DFT results

Task: estimate the r²SCAN result for a Ga atom (bonded to 4 O; 2.79 Å from the defect) at interstitial H (charge +1; as a hydroxyl; nearest metals Ga at 2.2 Å, Ga at 2.5 Å, In at 2.6 Å, Ga at 2.8 Å and Ga at 3.0 Å) in a-In-Ga-O (cation ratio In:Ga = 1:5) (remark: not checked against measurements; a learned potential made the glass; without the cell's charged background, about 0.2 eV higher per unit of positive charge; with the core hole its sign may differ).
Answer: initial-state Ga 1s binding-energy shift (relative to its element's mean in the defect-free film) 0.31 eV and initial-state Ga 1s binding-energy shift (relative to the same atom without the defect) 0.12 eV

Task: estimate the r²SCAN result for a Ga atom (bonded to 5 O; to 4 O without the defect; 3.71 Å from the defect) at an O vacancy with one H 2.4 Å away (charge -1; as H on metal; the missing O was bonded to 1 In and 2 Ga; the metals nearest to the vacant site are Ga at 1.3 Å, In at 1.9 Å, Ga at 2.2 Å, Ga at 3.6 Å and In at 3.6 Å) in amorphous In-Ga oxide (In:Ga = 1:1) (remark: not checked against measurements; a learned potential made the glass; metals trap two of the electrons, and in HSE06 such forms are almost never as stable as charge +1; without the cell's charged background, about 0.2 eV higher per unit of positive charge; with the core hole its sign may differ).
Answer: initial-state Ga 1s binding-energy shift (relative to its element's mean in the defect-free film) -0.14 eV and initial-state Ga 1s binding-energy shift (relative to the same atom without the defect) -0.36 eV

Q: What does r²SCAN give for a Ga atom (bonded to 4 O; 2.46 Å from the defect) at interstitial H (charge +1; as a hydroxyl; nearest metals Zn at 2.3 Å, Zn at 2.4 Å, Ga at 2.5 Å, Zn at 2.5 Å and Zn at 2.5 Å) in a-Ga-Zn-O (cation ratio Ga:Zn = 1:2) (remark: not checked against measurements; a learned potential made the glass; without the cell's charged background, about 0.2 eV higher per unit of positive charge; with the core hole its sign may differ)?
A: The initial-state Ga 1s binding-energy shift (relative to its element's mean in the defect-free film) is -0.08 eV and the initial-state Ga 1s binding-energy shift (relative to the same atom without the defect) is 0.24 eV.

Q: What does r²SCAN give for a Ga atom (bonded to 4 O; 3.62 Å from the defect) at an O vacancy with one H 4.0 Å away (charge -1; as H on metal; the missing O was bonded to 2 In and 1 Ga; the metals nearest to the vacant site are Zn at 1.7 Å, In at 2.0 Å, In at 2.5 Å, Zn at 3.0 Å and Ga at 3.5 Å) in a-InGaZnO4 (cooling rate 270 K/ps) (remark: not checked against measurements; a learned potential made the glass; it may ionize in a larger cell; metals trap two of the electrons, and in HSE06 such forms are almost never as stable as charge +1; without the cell's charged background, about 0.2 eV higher per unit of positive charge; with the core hole its sign may differ)?
A: The initial-state Ga 1s binding-energy shift (relative to its element's mean in the defect-free film) is -0.09 eV and the initial-state Ga 1s binding-energy shift (relative to the same atom without the defect) is 0.01 eV.

Task: estimate the r²SCAN result for a Ga atom (bonded to 4 O; 3.35 Å from the defect) at an O vacancy holding one H (charge -1; as H on metal; the missing O was bonded to 3 Ga; nearest metals Ga at 1.6 Å, Ga at 1.9 Å, Ga at 2.1 Å, Ga at 3.2 Å and Ga at 3.4 Å) in amorphous Ga2O3 (remark: not checked against measurements; a learned potential made the glass; metals trap two of the electrons; without the cell's charged background, about 0.2 eV higher per unit of positive charge; with the core hole its sign may differ).
Answer: initial-state Ga 1s binding-energy shift (relative to its element's mean in the defect-free film) 0.04 eV and initial-state Ga 1s binding-energy shift (relative to the same atom without the defect) -0.09 eV

Task: estimate the r²SCAN result for a Ga atom (bonded to 5 O; to 6 O without the defect; 2.13 Å from the defect) at an O vacancy (charge 0; the missing O was bonded to 2 In and 1 Ga; nearest metals In at 1.9 Å, In at 2.1 Å, Ga at 2.1 Å, In at 3.4 Å and In at 3.5 Å) in a-In-Ga-O (cation ratio In:Ga = 3:1) (remark: not checked against measurements; a learned potential made the glass; it may ionize in a larger cell; with the core hole its sign may differ).
Answer: initial-state Ga 1s binding-energy shift (relative to its element's mean in the defect-free film) 0.22 eV and initial-state Ga 1s binding-energy shift (relative to the same atom without the defect) 0.49 eV

Task: estimate the r²SCAN result for a Ga atom (bonded to 4 O; 3.41 Å from the defect) at an O vacancy (charge 0; the missing O was bonded to 1 In, 1 Ga and 1 Zn; nearest metals Zn at 1.5 Å, Ga at 1.7 Å, In at 2.5 Å, In at 3.1 Å and Ga at 3.4 Å) in amorphous multicomponent oxide with In, Ga and Zn cations in a mole ratio of 3:2:1 (remark: not checked against measurements; a learned potential made the glass; with the core hole its sign may differ).
Answer: initial-state Ga 1s binding-energy shift (relative to its element's mean in the defect-free film) 0.19 eV and initial-state Ga 1s binding-energy shift (relative to the same atom without the defect) -0.06 eV

Task: estimate the r²SCAN result for a Ga atom (bonded to 4 O; 3.88 Å from the defect) at an O vacancy (charge 0; the missing O was bonded to 3 Ga; nearest metals Ga at 1.6 Å, Ga at 2.0 Å, Ga at 2.1 Å, In at 3.3 Å and Ga at 3.4 Å) in a-In-Ga-O (cation ratio In:Ga = 1:2) (remark: not checked against measurements; a learned potential made the glass; includes a lasting rearrangement of the glass; with the core hole its sign may differ).
Answer: initial-state Ga 1s binding-energy shift (relative to its element's mean in the defect-free film) 0.10 eV and initial-state Ga 1s binding-energy shift (relative to the same atom without the defect) 0.15 eV

Task: estimate the r²SCAN result for a Ga atom (bonded to 4 O; 3.22 Å from the defect) at interstitial H (charge -1; as a hydroxyl; nearest metals Zn at 2.3 Å, Ga at 2.5 Å, In at 2.7 Å, In at 3.0 Å and Ga at 3.1 Å) in amorphous In-Ga-Zn oxide (In:Ga:Zn = 2:3:1) (remark: not checked against measurements; a learned potential made the glass; it may ionize in a larger cell; metals trap two of the electrons, and in HSE06 such forms are almost never as stable as charge +1; includes a lasting rearrangement of the glass; without the cell's charged background, about 0.2 eV higher per unit of positive charge; with the core hole its sign may differ).
Answer: initial-state Ga 1s binding-energy shift (relative to its element's mean in the defect-free film) 0.14 eV and initial-state Ga 1s binding-energy shift (relative to the same atom without the defect) 0.09 eV

Q: What does r²SCAN give for a Ga atom (bonded to 5 O; 3.89 Å from the defect) at an O vacancy with one H 2.8 Å away (charge -1; as H on metal; the missing O was bonded to 2 In and 2 Ga; the metals nearest to the vacant site are In at 1.8 Å, Ga at 1.9 Å, In at 2.2 Å, Ga at 2.5 Å and Ga at 3.6 Å) in a-In-Ga-O (cation ratio In:Ga = 2:1) (remark: not checked against measurements; a learned potential made the glass; metals trap two of the electrons, and in HSE06 such forms are almost never as stable as charge +1; includes a lasting rearrangement of the glass; without the cell's charged background, about 0.2 eV higher per unit of positive charge; with the core hole its sign may differ)?
A: The initial-state Ga 1s binding-energy shift (relative to its element's mean in the defect-free film) is -0.17 eV and the initial-state Ga 1s binding-energy shift (relative to the same atom without the defect) is -0.05 eV.

Q: What does r²SCAN give for a Ga atom (bonded to 4 O; 3.77 Å from the defect) at an O vacancy with one H 3.7 Å away (charge +1; as H on metal; the missing O was bonded to 3 In and 2 Zn; the metals nearest to the vacant site are Zn at 2.2 Å, In at 2.2 Å, In at 2.3 Å, In at 2.5 Å and Zn at 2.5 Å) in amorphous In-Ga-Zn oxide (In:Ga:Zn = 2:1:3) (remark: not checked against measurements; a learned potential made the glass; without the cell's charged background, about 0.2 eV higher per unit of positive charge; with the core hole its sign may differ)?
A: The initial-state Ga 1s binding-energy shift (relative to its element's mean in the defect-free film) is 0.27 eV and the initial-state Ga 1s binding-energy shift (relative to the same atom without the defect) is 0.09 eV.

Q: What does r²SCAN give for a Ga atom (bonded to 4 O; to 5 O without the defect; 2.27 Å from the defect) at an O vacancy (charge +2; the missing O was bonded to 1 In, 2 Ga and 1 Zn; nearest metals Ga at 2.1 Å, Ga at 2.3 Å, In at 2.7 Å, Ga at 3.0 Å and Zn at 3.0 Å) in amorphous multicomponent oxide with In, Ga and Zn cations in a mole ratio of 2:1:1 (remark: not checked against measurements; a learned potential made the glass; includes a lasting rearrangement of the glass; without the cell's charged background, about 0.2 eV higher per unit of positive charge; with the core hole its sign may differ)?
A: The initial-state Ga 1s binding-energy shift (relative to its element's mean in the defect-free film) is 0.34 eV and the initial-state Ga 1s binding-energy shift (relative to the same atom without the defect) is 0.18 eV.

Task: estimate the r²SCAN result for a Ga atom (with a share of the trapped electrons; neighbours O at 1.91, 2.09, 2.18 and 2.27 Å; nearest metal Zn at 2.58 Å; 1.52 Å from the defect) at an O vacancy with one H 2.4 Å away (charge -1; as H on metal; the missing O was bonded to 2 Ga and 1 Zn; the metals nearest to the vacant site are Ga at 1.5 Å, Zn at 1.7 Å, Ga at 2.1 Å, Ga at 2.6 Å and Ga at 2.9 Å) in a-Ga-Zn-O (cation ratio Ga:Zn = 5:1) (remark: not checked against measurements; a learned potential made the glass; metals trap two of the electrons; without the cell's charged background, about 0.2 eV higher per unit of positive charge; with the core hole its sign may differ).
Answer: initial-state Ga 1s binding-energy shift (relative to its element's mean in the defect-free film) 0.10 eV and initial-state Ga 1s binding-energy shift (relative to the same atom without the defect) -0.28 eV

Q: What does r²SCAN give for a Ga atom (bonded to 4 O; 2.52 Å from the defect) at an O vacancy (charge 0; the missing O was bonded to 2 Ga and 1 Zn; nearest metals Ga at 1.6 Å, Zn at 1.8 Å, Ga at 2.3 Å, Ga at 2.5 Å and Zn at 3.4 Å) in amorphous Ga-Zn oxide (Ga:Zn = 2:1) (remark: not checked against measurements; a learned potential made the glass; with the core hole its sign may differ)?
A: The initial-state Ga 1s binding-energy shift (relative to its element's mean in the defect-free film) is 0.29 eV and the initial-state Ga 1s binding-energy shift (relative to the same atom without the defect) is 0.33 eV.

Task: estimate the r²SCAN result for a Ga atom (bonded to 4 O; to 5 O without the defect; 2.88 Å from the defect) at an O vacancy holding two H (charge +2; as one H on metal and a hydroxyl; the missing O was bonded to 3 In and 1 Zn; nearest metals Zn at 1.9 Å, In at 2.1 Å, In at 2.2 Å, Ga at 3.7 Å and In at 3.8 Å) in amorphous multicomponent oxide with In, Ga and Zn cations in a mole ratio of 2:1:2 (remark: not checked against measurements; a learned potential made the glass; without the cell's charged background, about 0.2 eV higher per unit of positive charge; with the core hole its sign may differ).
Answer: initial-state Ga 1s binding-energy shift (relative to its element's mean in the defect-free film) 0.28 eV and initial-state Ga 1s binding-energy shift (relative to the same atom without the defect) 0.31 eV

Task: estimate the r²SCAN result for a Ga atom (bonded to 4 O; 3.67 Å from the defect) at interstitial H (charge -1; as a hydroxyl; nearest metals Ga at 2.5 Å, Ga at 2.6 Å, Zn at 2.6 Å, Zn at 2.9 Å and Zn at 3.4 Å) in amorphous Ga-Zn oxide (Ga:Zn = 1:1) (remark: not checked against measurements; a learned potential made the glass; metals trap two of the electrons; includes a lasting rearrangement of the glass; without the cell's charged background, about 0.2 eV higher per unit of positive charge; with the core hole its sign may differ).
Answer: initial-state Ga 1s binding-energy shift (relative to its element's mean in the defect-free film) -0.31 eV and initial-state Ga 1s binding-energy shift (relative to the same atom without the defect) -0.03 eV